At the PET-MAD-S 1.6 (machine-learned potential) level, alpha-WO3 (P4/nmm, #129) shows a ΔE (vs. Pbcm phase) of 6.04 meV per atom.